Calculated properties

a free-standing (010) film of 6 cation layers cut from antipolar orthorhombic (Pbca) ZrO2, indexed on a 10.1 × 5.3 × 5.1 Å cell, at -1.5% biaxial strain, bare by r2SCAN on r2SCAN+rVV10 geometries (remark: not checked against measurements) → surface energy (mean of both faces, relative to the equally strained crystal) 1.80 J/m2, energy relative to the bulk monoclinic (P21/c) phase without strain 529.0 meV per cation, energy of the equally strained crystal that it was cut from relative to the bulk monoclinic (P21/c) phase without strain 64.5 meV per cation, magnitude of the difference between its faces' vacuum levels 0.00 eV
isolated slab with 6 metal-atom layers built from bulk P42/nmc HfO2 in the (110) orientation, indexed on a 3.6 × 3.6 × 5.2 Å cell, with 1 × (3 O replaced by 2 N) on each face per 26 Å² cell by LDA on r2SCAN+rVV10 geometries (remark: not checked against measurements; it may have no barrier to the lower form; only metastable) → surface energy (mean of both faces, relative to the crystal and free NH3 and H2O at 0 K) 5.12 J/m2, energy relative to the bulk monoclinic (P21/c) phase and free NH3 and H2O at 0 K 1500.7 meV per cation, magnitude of the difference between its faces' vacuum levels 0.00 eV
a free-standing (111) film of 5 cation layers cut from polar orthorhombic (Pca21) Hf0.5Zr0.5O2, polar axis c, Hf and Zr in alternate planes, with 2 H2O taken up on each face and 1 × (H⁺ taken off on the positive face and H⁺ added on the negative face) per 45 Å² cell by r2SCAN+rVV10 (remark: not checked against measurements) → surface energy (mean of both faces, relative to the crystal and free H2O at 0 K) 0.47 J/m2, energy relative to the bulk monoclinic (P21/c) phase and free H2O at 0 K 170.7 meV per cation, energy of the crystal that it was cut from relative to the bulk monoclinic (P21/c) phase 38.7 meV per cation, energy change from the bare film (per cell, taking up H2O, negative if favorable) -6.779 eV